Computed values

rVV10 predicts that SnSr2I6 (No. 12) has a V/N of 44 Å3/atom.
hybrid DFT (HSE06) gives PbZnAg2S4 (No. 82) (-1% (001) biaxial strain) a V/N of 24 Å3/atom.
DFT (r2SCAN) gives Mg3ZnO4 (P4/mmm) (-4.5% uniaxial strain along [100]) a V/N of 9 Å3/atom.
PBEsol+D3(BJ) predicts that Be2TeS (No. 10) has a V/N of 18 Å3/atom.